1T-ZrTe2 in P-3m1, -0.8% uniaxial strain along [1-100] / MN15-L / average DOS within approximately ±0.2 eV of the Fermi level 0.261 states/eV per atom / mean Fermi speed 4.300 10⁵ m/s
Cd1 Pt5 Si1 in P4/mmm / LDA+SOC / average DOS within approximately ±0.2 eV of the Fermi level 0.606 states/eV per atom
Heusler HfCo2Sn / WC / average DOS within approximately ±0.2 eV of the Fermi level 0.363 states/eV per atom / mean Fermi speed 3.252 10⁵ m/s / electron spin polarization in an energy window around EF 20.36 % / maximum local spin moment 1.011 μB
Ga1 Ge1 In2 Zn2 in P1, +1.6% biaxial strain in the (001) plane / MS-B86bl / average DOS within approximately ±0.2 eV of the Fermi level 0.336 states/eV per atom
C6 Fe2 Y1 in P6/mmm, on the lattice of YFe2O6 / LDA / average DOS within approximately ±0.2 eV of the Fermi level 0.684 states/eV per atom / electron spin polarization in an energy window around EF -28.86 % / maximum local spin moment 1.632 μB
Ag1 Pd1 Sr2 in Fm-3m / r2SCAN / average DOS within approximately ±0.2 eV of the Fermi level 0.504 states/eV per atom / mean Fermi speed 6.420 10⁵ m/s / energy difference ΔE with respect to the P21/m phase 69.35 meV atom⁻¹
Co1 Cr2 Rh4 V1 in I4/mmm, at 3 GPa / SOGGA11 / average DOS within approximately ±0.2 eV of the Fermi level 1.178 states/eV per atom / electron spin polarization in an energy window around EF 28.62 % / maximum local spin moment 0.934 μB
Co3 Ga2 Ni3 in Pmmm, +3.6% biaxial strain in the (001) plane, other dimensions held / HSE06 (remark: doubtful: it relaxed to a cell whose proportions differ from the given one's by over 8%) / average DOS within approximately ±0.2 eV of the Fermi level 0.259 states/eV per atom / electron spin polarization in an energy window around EF 7.83 % / maximum local spin moment 2.284 μB / mean in-plane stress (negative in compression) 7.659 GPa
L12 PdCu3 in Pm-3m, -1% uniaxial strain along [111] / HSE06 / average DOS within approximately ±0.2 eV of the Fermi level 0.259 states/eV per atom / mean Fermi speed 9.967 10⁵ m/s / strain energy 0.650 meV atom⁻¹ / stress along the uniaxial loading direction (positive for tension) -1.577 GPa
Au1 Pd3 in Cmmm / OFR2 / average DOS within approximately ±0.2 eV of the Fermi level 1.464 states/eV per atom / mean Fermi speed 2.741 10⁵ m/s
In3 P1 Sb2 in P4/mmm / PBEsol / average DOS within approximately ±0.2 eV of the Fermi level 0.525 states/eV per atom
MnFe2Pt2Pd5 in P4/mmm, on the lattice of MnFe2Pt2Ni5 / BEEF-vdW / average DOS within approximately ±0.2 eV of the Fermi level 0.893 states/eV per atom / electron spin polarization in an energy window around EF -14.58 % / maximum local spin moment 3.309 μB
Ni2 P2 Sr1 in I4/mmm / LDA / average DOS within approximately ±0.2 eV of the Fermi level 0.633 states/eV per atom
Au1 Ca1 La1 Zn1 in F-43m / optB86b-vdW / average DOS within approximately ±0.2 eV of the Fermi level 0.706 states/eV per atom / mean Fermi speed 4.175 10⁵ m/s
Ge3 Pd2 Pt4 in Amm2, -1% uniaxial strain along [010] / r2SCAN+rVV10 / average DOS within approximately ±0.2 eV of the Fermi level 0.221 states/eV per atom
S4 Se2 Ta1 W2 in P3m1 / HSE06+D3(BJ) / average DOS within approximately ±0.2 eV of the Fermi level 0.174 states/eV per atom